{"formula": "Pt2AuZn3", "sg": "No. 123", "case": "at a pressure of 3 GPa", "xc": "vdW-DF-C09", "cell volume per atom [Å3/atom]": 14.3}